Simulation summary

Nb6Zr(12-32) (R-3, no. 148)
functional: r²SCAN
surface energy σ: 2.27 J m⁻²

WTiLaCaO6 (Pc, no. 7)
functional: r2SCAN+U with independent particles and r2SCAN+U's gap, where absorption reaches 1 per μm
remark: by direct transitions alone, 0.32 eV above the indirect gap
photon energy at which the absorption coefficient reaches 1 μm⁻¹: 1.69 eV